Ge3S5Se (R3) | HSE06 | calculated band gap 1.24 eV
W2NbSb (P42/mmc) | HSE06 | calculated band gap 0.00 eV
ST12 Ge, (001) biaxial strain, ε = -1.5% | HSE06 | calculated band gap 1.03 eV
Ag2Pb2S3 (C2/m) | MGGAC | calculated band gap 1.00 eV
CaMgBiI (R-3m) | PBEsol+D3 | calculated band gap 1.48 eV
Cu3PO4 (P-3m1) | HSE06+D3(BJ) | calculated band gap 1.90 eV
Ca2In4S7O (R3m) | LDA | calculated band gap 0.98 eV
Zn2SiO4-V (Imma) | r²SCANh | calculated band gap 3.94 eV; vs experiment: Zn2SiO4 (willemite, R-3): band gap 5.4 eV
half-Heusler ZrNiGe (F-43m), +1.5% biaxial strain in the (001) plane | HSE06 | calculated band gap 0.68 eV
ZrTiS4Br4 (C2) | HSE12s+SOC | calculated band gap 2.16 eV
InGa2AlP4 (P-4m2), (001) biaxial strain, ε = +0.5% | r2SCAN | calculated band gap 1.72 eV
In2Se (P-3m1) | vdW-DF-cx | calculated band gap 0.00 eV
Mg3Zn3S2TeSe3 (Cm) | DD-RSH-CAM | calculated band gap 2.88 eV
SrAl2S4 (I422), (110) biaxial strain, ε = +1.6% | PBEsol | calculated band gap 3.56 eV
SnSTe (P-6m2) | rVV10 | calculated band gap 0.00 eV
PdPbBr6 (R-3m) | HSE06 | calculated band gap 0.92 eV